DFT results

At the RPBE level, Ni$_{8}$O$_{7}$ [P$\bar{3}$m1] (remark: on (0001)) shows an E$_{pzc}$ from RPBE of 0.42 V and a RPBE electric double-layer capacitance of 21.2 μF/cm².
At the RPBE level, CaY$_{5}$Si$_{6}$Te$_{18}$ [P1] (remark: on (001)) shows an E$_{pzc}$ from RPBE of 0.91 V and a RPBE electric double-layer capacitance of 12.1 μF/cm².
At the RPBE level, vasilite (Pd$_{16}$S$_{7}$) (remark: on (111)) shows an E$_{pzc}$ from RPBE of 0.24 V and a RPBE electric double-layer capacitance of 14.8 μF/cm².
According to RPBE, tetrapalladium sulfide [P$\bar{4}$2$_{1}$c] (remark: on (112)) has an E$_{pzc}$ from RPBE of 0.18 V and a RPBE electric double-layer capacitance of 14.3 μF/cm².
At the RPBE level, CaY$_{7}$Si$_{8}$Te$_{24}$ [R3] (remark: on (0001)) shows an E$_{pzc}$ from RPBE of 0.89 V and a RPBE electric double-layer capacitance of 11.5 μF/cm².
At the RPBE level, TlAs [P-3m1] (remark: on (0001)) shows an E$_{pzc}$ from RPBE of -0.58 V and a RPBE electric double-layer capacitance of 10.4 μF/cm².
At the RPBE level, CsPd$_{14}$AgBS$_{2}$ [P1] (remark: on (001)) shows an E$_{pzc}$ from RPBE of -1.78 V and a RPBE electric double-layer capacitance of 10.4 μF/cm².
At the RPBE level, Pt$_{2}$In$_{3}$ [P$\bar{3}$m1] (remark: on (01−11)) shows an E$_{pzc}$ from RPBE of -0.77 V and a RPBE electric double-layer capacitance of 16.8 μF/cm².
At the RPBE level, Cu4Te5S [Pmmn] (remark: on (100)) shows an E$_{pzc}$ from RPBE of 0.19 V and a RPBE electric double-layer capacitance of 17.0 μF/cm².
According to RPBE, GaSn$_{4}$Bi [P$\bar{3}$m1] (remark: on (01−12)) has an E$_{pzc}$ from RPBE of -0.71 V and a RPBE electric double-layer capacitance of 14.9 μF/cm².
According to RPBE, MnCo [P4/mmm] (remark: on (001)) has an E$_{pzc}$ from RPBE of -1.17 V and a RPBE electric double-layer capacitance of 20.4 μF/cm².
According to RPBE, PdBiSb [P2$_{1}$3] (remark: on (100)) has an E$_{pzc}$ from RPBE of -0.86 V and a RPBE electric double-layer capacitance of 15.5 μF/cm².
According to RPBE, cupric telluride [P4/nmm] (remark: on (001)) has an E$_{pzc}$ from RPBE of 0.17 V and a RPBE electric double-layer capacitance of 13.4 μF/cm².
At the RPBE level, SnNb2S6 [P-3m1] (remark: on (0001)) shows an E$_{pzc}$ from RPBE of 1.28 V and a RPBE electric double-layer capacitance of 11.6 μF/cm².
At the RPBE level, L1₁-ordered PtCu (remark: on (0001)) shows an E$_{pzc}$ from RPBE of 0.29 V and a RPBE electric double-layer capacitance of 16.0 μF/cm².
According to RPBE, Hg$_{3}$Pt$_{2}$Ir$_{3}$Te$_{6}$ [Cmcm] (remark: on (001)) has an E$_{pzc}$ from RPBE of -0.12 V and a RPBE electric double-layer capacitance of 15.1 μF/cm².
According to RPBE, Pb$_{2}$BiTe$_{4}$ [R$\bar{3}$m] (remark: on (0001)) has an E$_{pzc}$ from RPBE of 0.60 V and a RPBE electric double-layer capacitance of 15.9 μF/cm².
At the RPBE level, ScHf$_{2}$S$_{6}$ [P$\bar{3}$m1] (remark: on (0001)) shows an E$_{pzc}$ from RPBE of 1.42 V and a RPBE electric double-layer capacitance of 7.3 μF/cm².
According to RPBE, RbPt$_{2}$Zn$_{3}$ [Cmcm] (remark: on (100)) has an E$_{pzc}$ from RPBE of -2.05 V and a RPBE electric double-layer capacitance of 14.5 μF/cm².
At the RPBE level, Cu$_{7}$Te$_{6}$ [P$\bar{3}$m1] (remark: on (10−12)) shows an E$_{pzc}$ from RPBE of 0.04 V and a RPBE electric double-layer capacitance of 13.1 μF/cm².
According to RPBE, PtTe [P4/nmm] (remark: on (201)) has an E$_{pzc}$ from RPBE of -0.29 V and a RPBE electric double-layer capacitance of 13.9 μF/cm².
At the RPBE level, Au$_{2}$Ir$_{3}$Te$_{9}$ [Cmcm] (remark: on (001)) shows an E$_{pzc}$ from RPBE of 0.14 V and a RPBE electric double-layer capacitance of 14.0 μF/cm².
According to RPBE, NiZn3 [P63cm] (remark: on (11−22)) has an E$_{pzc}$ from RPBE of -0.57 V and a RPBE electric double-layer capacitance of 19.2 μF/cm².
At the RPBE level, CsPt2Cd3 [Cmcm] (remark: on (100)) shows an E$_{pzc}$ from RPBE of -2.03 V and a RPBE electric double-layer capacitance of 15.4 μF/cm².
According to RPBE, copper ditelluride [P$\bar{3}$m1] (remark: on (10−10)) has an E$_{pzc}$ from RPBE of -0.43 V and a RPBE electric double-layer capacitance of 14.4 μF/cm².
According to RPBE, NiIn$_{3}$ [P4$_{2}$/mnm] (remark: on (111)) has an E$_{pzc}$ from RPBE of -0.86 V and a RPBE electric double-layer capacitance of 20.0 μF/cm².